{"formula": "Hf4Cu2O", "sg": "Fd-3m, #227", "xc": "r2SCAN", "Cu-site Vzz [×10²¹ V/m²]": 0.94, "asymmetry parameter of the electric field gradient at Cu": 0.00, "Cu quadrupolar coupling constant CQ (absolute value) [MHz]": 5.02, "highest ν_NQR(Cu) [MHz]": 2.51, "O-site Vzz [×10²¹ V/m²]": 0.33, "asymmetry parameter of the electric field gradient at O": 0.00}